Calculated properties

formula, space group, case, method, density of states within about 0.4 eV of the Fermi level [states/eV per atom]
hexagonal LaPd6Si4, P-6m2, "bismuth dopant on a silicon site (Bi_Si) (9-fold site), substituted fraction x = 1/12", TM, 0.468